Q: What does LDA give for zinc-blende-type GaN alloyed with Zn and Mo at cation fractions of 25% and 8.33%, respectively (stress-free, one quasi-random Ga32Zn12Mo4N48 cell) (remark: not checked against measurements)?
A: The lattice constant a is 4.495 Å.

Q: What does rev-vdW-DF2//r²SCAN+rVV10 give for the reaction 1/2 O2(g) → O(surface) on initially bare Nb(110), after adsorbing 4.3 O per nm² (0.92 nm² cell) (remark: r2SCAN+rVV10 missed its lab check)?
A: The mean reaction energy (from zero up to this coverage) is -4.97 eV and the mean reaction energy (from 3.3 per nm² up to this coverage) is -4.95 eV.